Calculations on 4H-SiC (space group P6₃mc) with 0.781% of the Si atoms replaced by B (3.8×10²⁰ cm⁻³) (charge-neutral periodic doping, hexagonal site bonded to 4 carbon atoms, cell fixed to the undoped r2SCAN lattice, dopant site symmetry 3m, no spin-orbit interaction) with TASK on r2SCAN geometries (remark: not checked against measurements; another form is close in energy, and other methods may prefer it) yield an εv − εF of 0.078 eV and an EC − EF of 2.974 eV. With TASK on r2SCAN geometries, we obtain for F-43m GaAs containing 8.1×10²⁰ cm⁻³ of Cd_Ga defects (3.7% of Ga sites) (periodically doped with neutral impurities, r2SCAN cell parameters from before doping, excluding SOC) (remark: not checked against measurements) a depth of the Fermi level below the VBM (pristine host, same hole density, compensating jellium) of 0.263 eV. With HSE06 on r2SCAN geometries, we obtain for 3C-SiC (F-43m) with B on 6.25% of the Si sites (3.0×10²¹ cm⁻³) (periodic array of neutral dopants, at the undoped r2SCAN lattice, no spin-orbit coupling) (remark: not checked against measurements) an εv − εF of 0.287 eV and an EC − EF of 2.421 eV. With LAK on r2SCAN geometries, we obtain for F-43m InAs containing 6.6×10²⁰ cm⁻³ of C_As defects (3.7% of As sites) (neutral dopant repeated periodically, cell clamped at the dopant-free r2SCAN+rVV10 lattice, SO coupling ignored) (remark: not checked against measurements) an E_VBM − EF (pristine host, rigid bands, equal hole concentration) of 0.196 eV and a D(EF) for rigid bands of the pure host at matched hole density of 5.2e+21 per eV per cm³. With LAK on r2SCAN geometries, we obtain for Tl-doped SiGe (F-43m, 6.25% of Ge sites substituted, 1.5×10²¹ cm⁻³) (long-range-ordered alloy, regularly spaced neutral dopants, constrained to the pristine r2SCAN cell, no SO coupling) (remark: not checked against measurements) an E_VBM − EF (pristine host, rigid bands, equal hole concentration) of 0.442 eV and a D(EF) for rigid bands of the pure host at matched hole density of 5.6e+21 per eV per cm³. With LAK on r2SCAN geometries, we obtain for Zn-doped GaAs (F-43m, 6.25% of Ga sites substituted, 1.4×10²¹ cm⁻³) (periodically doped with neutral impurities, r2SCAN cell parameters from before doping, excluding SOC) (remark: not checked against measurements) an εv − εF of 0.320 eV and an EC − EF of 1.705 eV. Calculations on InP (F-43m) with Si on 3.7% of the P sites (7.3×10²⁰ cm⁻³) (periodic array of neutral dopants, at the undoped r2SCAN+rVV10 lattice, no spin-orbit coupling) with LAK on r2SCAN geometries (remark: not checked against measurements) yield a depth of the Fermi level below the VBM (pristine host, same hole density, compensating jellium) of 0.184 eV. Calculations on 2H-WS2 (P63/mmc) with Ta on 3.12% of the W sites (5.7×10²⁰ cm⁻³) (bulk layered crystal, periodic array of neutral dopants, at the undoped r2SCAN+rVV10 lattice, no spin-orbit coupling) with TASK on r2SCAN+rVV10 geometries (remark: not checked against measurements) yield an E_VBM − EF (pristine host, rigid bands, equal hole concentration) of 0.371 eV and a D(EF) for rigid bands of the pure host at matched hole density of 2.5e+21 per eV per cm³. With r²SCAN, we obtain for Si (Fd-3m) substitutionally doped with 1.5×10²¹ cm⁻³ Tl (3.12 at.%) (periodically doped with neutral impurities, r2SCAN cell parameters from before doping, excluding SOC) (remark: not checked against measurements) a depth of the Fermi level below the VBM (pristine host, same hole density, compensating jellium) of 0.394 eV. With TASK on r2SCAN geometries, we obtain for 0.463 at.% B-substituted Si (Fd-3m, impurity density 2.3×10²⁰ cm⁻³) (periodically doped with neutral impurities, r2SCAN cell parameters from before doping, excluding SOC) (remark: not checked against measurements) a depth of the Fermi level below the VBM (pristine host, same hole density, compensating jellium) of 0.133 eV. Calculations on Si3Ge (P-4m2) with Al on 0.694% of the Si sites (2.5×10²⁰ cm⁻³) (ordered alloy, periodic array of neutral dopants, site beside 2 Si and 2 Ge, at the undoped r2SCAN lattice, site symmetry mm2, no spin-orbit coupling) with LAK on r2SCAN geometries (remark: not checked against measurements; another form is close in energy, and other methods may prefer it) yield a depth of the Fermi level below the VBM (pristine host, same hole density, compensating jellium) of 0.143 eV. With TASK on r2SCAN geometries, we obtain for Si₃Ge in the P-4m2 structure with 12.5% In occupancy of the Ge sublattice (1.5×10²¹ cm⁻³) (long-range-ordered alloy, regularly spaced neutral dopants, constrained to the pristine r2SCAN cell, no SO coupling) (remark: not checked against measurements) a depth of the Fermi level below the VBM (pristine host, same hole density, compensating jellium) of 0.478 eV. With LAK on r2SCAN+rVV10 geometries, we obtain for 2H-MoS2 (P63/mmc) with As on 6.25% of the S sites (2.3×10²¹ cm⁻³) (bulk layered crystal, periodic array of neutral dopants, at the undoped r2SCAN+rVV10 lattice, no spin-orbit coupling) (remark: not checked against measurements) an E_VBM − EF (pristine host, rigid bands, equal hole concentration) of 0.719 eV and a D(EF) for rigid bands of the pure host at matched hole density of 8e+21 per eV per cm³. Calculations on F-43m SiGe containing 7.3×10²⁰ cm⁻³ of In_Si defects (3.12% of Si sites) (long-range-ordered alloy, regularly spaced neutral dopants, constrained to the pristine r2SCAN cell, no SO coupling) with LAK on r2SCAN geometries (remark: not checked against measurements) yield a depth of the Fermi level below the VBM (pristine host, same hole density, compensating jellium) of 0.289 eV. Calculations on V-doped 2H-MoS₂ (P63/mmc, 12.5% of Mo sites substituted, 2.3×10²¹ cm⁻³) (bulk layered structure, periodically repeated neutral impurities, r2SCAN+rVV10 lattice of the pure host, spin-orbit coupling not included) with TASK on r2SCAN+rVV10 geometries (remark: not checked against measurements) yield an E_VBM − EF (pristine host, rigid bands, equal hole concentration) of 0.741 eV and a D(EF) for rigid bands of the pure host at matched hole density of 8.1e+21 per eV per cm³. Calculations on In-doped 4H-SiC (P6₃mc, 1.0×10²¹ cm⁻³, 2.08% of Si sites substituted) (charge-neutral periodic doping, hexagonal site bonded to 4 carbon atoms, cell fixed to the undoped r2SCAN lattice, dopant site symmetry 3m, no spin-orbit interaction) with TASK on r2SCAN geometries (remark: not checked against measurements; another form is close in energy, and other methods may prefer it) yield an E_VBM − EF (pristine host, rigid bands, equal hole concentration) of 0.168 eV and a D(EF) for rigid bands of the pure host at matched hole density of 9e+21 per eV per cm³. With LAK on r2SCAN geometries, we obtain for Si3Ge (P-4m2) with In on 2.08% of the Ge sites (2.5×10²⁰ cm⁻³) (ordered alloy, periodic array of neutral dopants, at the undoped r2SCAN lattice, no spin-orbit coupling) (remark: not checked against measurements) an εv − εF of 0.168 eV and an EC − EF of 1.006 eV. With TASK on r2SCAN geometries, we obtain for Ge-doped InP (F-43m, 6.25% of P sites substituted, 1.2×10²¹ cm⁻³) (neutral dopant repeated periodically, cell clamped at the dopant-free r2SCAN+rVV10 lattice, SO coupling ignored) (remark: not checked against measurements) an εv − εF of 0.221 eV and an EC − EF of 1.886 eV. With HSE06 on r2SCAN geometries, we obtain for 1.85 at.% Al-substituted Si (Fd-3m, impurity density 9.2×10²⁰ cm⁻³) (periodically doped with neutral impurities, r2SCAN cell parameters from before doping, excluding SOC) (remark: not checked against measurements) an εv − εF of 0.286 eV and an EC − EF of 1.291 eV. With TASK on r2SCAN geometries, we obtain for InP (F-43m) with Be on 3.7% of the In sites (7.3×10²⁰ cm⁻³) (periodic array of neutral dopants, at the undoped r2SCAN+rVV10 lattice, no spin-orbit coupling) (remark: not checked against measurements) an εv − εF of 0.195 eV and an EC − EF of 2.017 eV. With TASK on r2SCAN geometries, we obtain for Si₃Ge (space group P-4m2) in which Ga replaces 2.08% of the Ge atoms (2.5×10²⁰ cm⁻³) (long-range-ordered alloy, regularly spaced neutral dopants, constrained to the pristine r2SCAN cell, no SO coupling) (remark: not checked against measurements) an E_VBM − EF (pristine host, rigid bands, equal hole concentration) of 0.164 eV and a D(EF) for rigid bands of the pure host at matched hole density of 2.6e+21 per eV per cm³. Calculations on B-doped 4H-SiC (P6₃mc, 1.0×10²¹ cm⁻³, 2.08% of C sites substituted) (neutral dopant in a periodic supercell, quasi-cubic site with 4 Si neighbors, undoped r2SCAN lattice parameters, 3m site symmetry, without SOC) with r²SCAN (remark: not checked against measurements; another form is close in energy, and other methods may prefer it) yield a depth of the Fermi level below the VBM (pristine host, same hole density, compensating jellium) of 0.162 eV. With r²SCAN, we obtain for F-43m SiGe containing 2.2×10²⁰ cm⁻³ of In_Ge defects (0.926% of Ge sites) (long-range-ordered alloy, regularly spaced neutral dopants, constrained to the pristine r2SCAN cell, no SO coupling) (remark: not checked against measurements) an E_VBM − EF (pristine host, rigid bands, equal hole concentration) of 0.137 eV and a D(EF) for rigid bands of the pure host at matched hole density of 2.5e+21 per eV per cm³. With r²SCAN, we obtain for 3C-SiC (space group F-43m) doped with 1.5×10²¹ cm⁻³ Al occupying 3.12% of the Si sites (periodically doped with neutral impurities, r2SCAN cell parameters from before doping, excluding SOC) (remark: not checked against measurements) an εv − εF of 0.138 eV and an EC − EF of 1.844 eV. With r2SCAN on r2SCAN+rVV10 geometries, we obtain for arsenic-doped 2H-WSe₂ (P63/mmc) at a doping level of 3.2×10²⁰ atoms/cm³ (1% Se-site substitution) (bulk layered structure, periodically repeated neutral impurities, r2SCAN+rVV10 lattice of the pure host, spin-orbit coupling not included) (remark: not checked against measurements; the sampled k-points may miss some valleys) an εv − εF of 0.177 eV and an EC − EF of 1.284 eV. Calculations on GaAs (F-43m) with Zn on 1.56% of the Ga sites (3.4×10²⁰ cm⁻³) (periodic array of neutral dopants, at the undoped r2SCAN lattice, no spin-orbit coupling) with r²SCAN (remark: not checked against measurements) yield an E_VBM − EF (pristine host, rigid bands, equal hole concentration) of 0.143 eV and a D(EF) for rigid bands of the pure host at matched hole density of 3.7e+21 per eV per cm³. With LAK on r2SCAN+rVV10 geometries, we obtain for 2H-WSe2 (P63/mmc) with Ta on 12.5% of the W sites (2.0×10²¹ cm⁻³) (bulk layered crystal, periodic array of neutral dopants, at the undoped r2SCAN+rVV10 lattice, no spin-orbit coupling) (remark: not checked against measurements; the sampled k-points may miss some valleys) a depth of the Fermi level below the VBM (pristine host, same hole density, compensating jellium) of 0.478 eV. Calculations on niobium-doped 2H-WSe₂ (P63/mmc) at a doping level of 3.2×10²⁰ atoms/cm³ (2% W-site substitution) (bulk layered structure, periodically repeated neutral impurities, r2SCAN+rVV10 lattice of the pure host, spin-orbit coupling not included) with r2SCAN on r2SCAN+rVV10 geometries (remark: not checked against measurements; the sampled k-points may miss some valleys) yield a depth of the Fermi level below the VBM (pristine host, same hole density, compensating jellium) of 0.199 eV. Calculations on tantalum-doped 2H-WSe₂ (P63/mmc) at a doping level of 6.7×10²⁰ atoms/cm³ (4.17% W-site substitution) (bulk layered structure, periodically repeated neutral impurities, r2SCAN+rVV10 lattice of the pure host, spin-orbit coupling not included) with r2SCAN on r2SCAN+rVV10 geometries (remark: not checked against measurements) yield an E_VBM − EF (pristine host, rigid bands, equal hole concentration) of 0.294 eV and a D(EF) for rigid bands of the pure host at matched hole density of 5.3e+21 per eV per cm³. With LAK on r2SCAN geometries, we obtain for F-43m InP containing 6.1×10²⁰ cm⁻³ of Si_P defects (3.12% of P sites) (neutral dopant repeated periodically, cell clamped at the dopant-free r2SCAN+rVV10 lattice, SO coupling ignored) (remark: not checked against measurements) an E_VBM − EF (pristine host, rigid bands, equal hole concentration) of 0.166 eV and a D(EF) for rigid bands of the pure host at matched hole density of 5.7e+21 per eV per cm³. Calculations on SiGe (F-43m) with Al on 6.25% of the Si sites (1.5×10²¹ cm⁻³) (ordered alloy, periodic array of neutral dopants, at the undoped r2SCAN lattice, no spin-orbit coupling) with HSE06 on r2SCAN geometries (remark: not checked against measurements) yield an εv − εF of 0.414 eV and an EC − EF of 1.407 eV. Calculations on F-43m SiGe containing 3.7×10²⁰ cm⁻³ of Al_Si defects (1.56% of Si sites) (long-range-ordered alloy, regularly spaced neutral dopants, constrained to the pristine r2SCAN cell, no SO coupling) with LAK on r2SCAN geometries (remark: not checked against measurements) yield an εv − εF of 0.180 eV and an EC − EF of 1.250 eV.